## Sr1 Te2 Zn1 in Pnma, (210) surface plane
r2SCAN+rVV10 results
valence band maximum below the vacuum level: 5.11 eV

## O6 Ru1 Sr4 in R-3c
r2SCANh results
cell volume per atom: 14.7 Å³/atom

## F27 H24 Mg8 N6 Os1 Tl3 in R-3, (01-12) surface plane
r2SCAN results
E<sub>surf</sub>: 0.64 J/m^2

## NaHg2AlO4 in P42/mcm
r2SCAN results
magnetic moment per atom: 0.00 μB per atom

## Cu1 Mg8 Mn7 O24 in P-1
r2SCAN+U results
ΔH<sub>f</sub>: -2.26 eV per atom

## Cu1 O1 Te1 Y1 in P4/nmm
r2SCAN results
cell volume per atom: 18.6 Å³/atom

## O12 Pb2 Pt1 Sn3 in P2/c
r2SCAN+rVV10 results
calculated band gap E<sub>g</sub>: 0.31 eV

## N8 Si5 Yb2 in Cc
r2SCAN results
density ρ: 5.52 g/cm³
decomposition energy ΔE<sub>d</sub> (compound minus competing phases): 1 meV/atom
cohesive energy of the solid: 5.76 eV per atom

## Ba7 Hf4 O17 in C2/c
r2SCAN+rVV10 results
ΔH<sub>f</sub>: -3.33 eV per atom

## Al7 Fe6 in R-3m
r2SCAN, from the Fermi surface results
⟨ħω_p⟩: 0.97 eV

## Ba4 Ir1 O6 in R-3c, (11-20) surface plane
r2SCAN results
H adsorption energy at an anion site: -0.89 eV

## Ba2 H3 Lu1 O2 in Cccm
r2SCAN results
r2SCAN high-frequency relative permittivity: 4.10